Computed values

Compound  Symmetry  Method  Θ_D (elastic) [K]
ZnC4H4S4  C2  DFT (PBEsol)  288.8
Mg3CdO4  Cmmm  DFT (PBEsol)  651.1
Y2CuSn  P4/mmm  DFT (PBEsol)  245.2
CsK2InCl6  R-3  Hartree-Fock  158.1
Ge3HfO8  P2/m  r2SCAN meta-GGA  665.7
HfPtSi  P-62m  r2SCAN meta-GGA  329.0
NiAu2Zn  P4/mmm  DFT (PBEsol)  258.8
LaPd2Al  R-3m  HISS  246.8
AuAg2Zn  P4/mmm  DFT (PBEsol)  215.8
Ti2ZnAl  P4/mmm  DFT (PBEsol)  468.8
Sr2AgCuS4  C2/m  r2SCAN meta-GGA  244.4
Ti2Pt2GaSb  I-42d  DFT (PBEsol)  304.4
Cd4ZnS4Se  R3m  DFT (PBEsol)  227.9
Al6PAs4Sb  Pmm2  PET-OMAD-S (machine-learned potential)  358.9
TaVC  Cm  DFT (PBEsol)  506.1
Cu2CdSnS2Te2  Fmm2  PET-OMat-S (machine-learned potential)  214.9